Calculated properties

SrErCuTe3 (space group Cmcm) by r2SCAN+rVV10 -> minimum copper–tellurium bond distance d_min 2.63 angstrom, minimum erbium–tellurium bond distance d_min 3.02 angstrom, minimum strontium–tellurium bond distance d_min 3.33 angstrom
tetragonal UScTc2 intermetallic (space group P4/mmm) by DFT-r2SCAN -> minimum uranium–technetium bond distance d_min 2.76 angstrom, minimum scandium–technetium bond distance d_min 2.96 angstrom
Ba3Cu4Al2 (space group C2/m) by DFT-r2SCAN -> minimum copper–aluminum bond distance d_min 2.45 angstrom, minimum Cu–Cu interatomic distance 2.49 angstrom, minimum barium–copper bond distance d_min 3.20 angstrom
Rb5Pu2F12 (space group C2/m) by DFT-r2SCAN -> minimum plutonium–fluorine bond distance d_min 2.26 angstrom, minimum rubidium–fluorine bond distance d_min 2.75 angstrom